Compound, Space group, Case, Theory, Result
Mn2Pd5In, P4/mmm, -, r2SCAN, magnetization M 0.03 Bohr magnetons per atom
G-phase Hf6Co7Al16, -, (311) facet, r2SCAN, surface energy per unit area 2.19 J m⁻²